Calculated properties

compound & symmetry & functional & remark & result \\
\hline
orthorhombic CuIr3Ti4 & Fmmm & r²SCAN & - & size of the Cu NMR quadrupolar coupling CQ 19.9 MHz; highest Cu NQR frequency 10.1 MHz \\
cubic InRuNiSc & F-43m & r²SCAN & - & ħω_p 3.06 eV; r.m.s. Fermi speed 4.26 ×10⁵ m/s; product of electrical resistivity ρ and carrier mean free path λ 25.2 ×10⁻¹⁶ Ω m² \\
trigonal BiBaAtO6 & P312 & r²SCAN shifted to the HSE06 gap + spin-orbit coupling & - & static index of refraction (electronic only) 2.17; high-frequency dielectric constant ε∞ 4.70; optical constant n at 589 nm 2.31; long-wavelength Δn 0.172; double refraction for 589 nm light 0.225; Abbe number (νd) 8.5 \\
monoclinic WLa2LiO6 & P2_1/c & r²SCAN+U shifted to the HSE06 gap & - & computed absorption onset relative to the band gap 0.11 eV; direct absorption edge (α = 10 μm⁻¹) 3.22 eV; direct contribution to the absorption coefficient at 589 nm 0.98 per μm; η_max of an ideal 0.5 μm thick solar cell (direct transitions only) 16.7 % \\
Li2BaGeTeS3 & Cm & r²SCAN+rVV10 shifted to the HSE06 gap & - & computed absorption onset relative to the band gap 0.98 eV; direct absorption edge (α = 10 μm⁻¹) 3.84 eV; direct contribution to the absorption coefficient at 589 nm 0.00 per μm; η_max of an ideal 0.5 μm thick solar cell (direct transitions only) 3.1 % \\
Li2ZnSiO4 & P21/c & r²SCAN & - & C11 150 GPa; C12 58.9 GPa; C13 62.1 GPa; C22 179 GPa; C23 87.6 GPa; C33 150 GPa \\
monoclinic Pd2Mg3Sr4 & C2/m & r²SCAN & - & Pd 4d orbital occupancy per atom 9.7; mean energy of the filled palladium 4d states measured from the Fermi level -2.95 eV \\
triclinic C5H4O2N4 & P-1 & r²SCAN+rVV10 & - & H–N nearest-neighbor distance 1.02 Å; C–H nearest-neighbor distance 1.07 Å; C–O nearest-neighbor distance 1.21 Å; C–N nearest-neighbor distance 1.31 Å; closest C–C contact distance 1.36 Å \\
monoclinic AlMn8Hf3 & Cm & r²SCAN & - & orbital-resolved DOS at EF for Hf 5d (eV⁻¹ per Hf atom) 0.65; orbital-resolved DOS at EF for Mn 3d (eV⁻¹ per Mn atom) 0.57; orbital-resolved DOS at EF for Al 3p (eV⁻¹ per Al atom) 0.20 \\
tetragonal PtLa5Se4 & I4/mmm & r²SCAN+rVV10 & - & real dielectric function ε1(633 nm) -0.35; ε″(633 nm) 3.2 \\
monoclinic C10H12F2O2S & P2_1 & r²SCAN+rVV10 shifted to the HSE06 gap & - & static index of refraction (electronic only) 1.69; high-frequency dielectric constant ε∞ 2.87; optical constant n at 589 nm 1.73; long-wavelength Δn 0.174; double refraction for 589 nm light 0.195; Abbe number (νd) 31 \\
triclinic PbRbO2 & P-1 & r²SCAN & - & volume per atom 20 Å³/atom \\
Rb3PuBr6 & P21/c & r²SCAN+rVV10 & - & abs(m_spin) on Pu (SOC) 4.63 μB; net spin magnetisation including spin-orbit coupling 4.85 μB per formula unit \\
monoclinic UEr2Ca3N6 & C2/m & r²SCAN & 4f levels left out & energy above the convex hull 0.0 meV atom⁻¹; theoretical density 7.42 g/cc \\
hexagonal PbRhLa & P-62m & r²SCAN & - & volume per atom 24 Å³/atom \\
tetragonal Pt3RuY2Si4 & P-4m2 & r²SCAN & metallic, and in good metals electrons carry most of the heat & B/G 2.25; longitudinal sound velocity 5.37 km s⁻¹; transverse wave speed cT 2.84 km s⁻¹; mean sound velocity vm 3.17 km s⁻¹; Debye characteristic temperature 368 K; minimum lattice thermal conductivity κ_min 0.93 W m-1 K-1 \\